{"formula": "W diffusion along the Σ13 (31-40)[0001] symmetric tilt grain boundary in hcp Ru", "xc": "r²SCAN", "remark": "this method missed its lab check", "energy penalty for substitutional occupancy by W relative to its most stable state there [eV]": 0.00, "relative energy of the substitutional W–vacancy pair on Ru sites, referenced to the most stable W state there [eV]": 1.42, "energy of the W interstitial/interstitialcy relative to the lowest-energy W configuration there [eV]": 2.33}